Simulation summary

| formula | space group | method | absorption cross section per unit volume of a small sphere in water from 400 to 700 nm [μm²/μm³] | absorption cross section per unit volume of a small sphere in water from 700 to 1350 nm [μm²/μm³] |
|---|---|---|---|---|
| rhombohedral SrCaMg₂In₄ | #166 | r2SCAN | 16 | 3.9 |
| cubic DyCu₄In | #216 | r2SCAN | 12 | 1.5 |
| monoclinic Rh₂GeSb | #11 | r2SCAN | 12 | 3.5 |
| Mg5Rh3 | Cmmm | r2SCAN | 24 | 4.8 |
| Mg3CoRh2Sn3 | P-62m | r2SCAN | 18 | 4.8 |
| tetragonal Nb₄WIr₅ | #123 | r2SCAN | 8.3 | 6.2 |
| CoNi | Pmma | r2SCAN | 11 | 3.3 |
| tetragonal TiRhPdGe | #119 | r2SCAN | 9.9 | 4.6 |